ordered Hf0.5Zr0.5Br2Cl2 (space group P2, No. 3) / LDA (remark: doubtful) / directional harmonic mean hole mass ⟨1/m_h*⟩⁻¹: 1.535 m_0